## VCr8 [I4/mmm], (211) surface
DFT (r2SCAN) results
work function: 4.01 eV

## tetragonal Bi$_3$Sc$_4$Se [P4/mmm, No. 123]
r²SCAN+rVV10 results
density: 7.29 g/cm³
energy above competing phases: 50 meV/atom
cohesive energy: 4.46 eV/atom
states at Fermi level: 0.35 per eV per atom

## tetragonal BeLiRbTe$_2$ [I-4m2, No. 119]
r²SCAN+rVV10 results
net moment: 0.00 μB per atom

## monoclinic Hf$_3$N$_2$Zr [Pm, No. 6]
DFT (r2SCAN) results
energy of formation: -1.36 eV per atom